First-principles data

WMoS4, sheet, +1.5% biaxial strain in its plane
functional: DFT-HSE06
theoretical minimum direct energy gap: 2.212 eV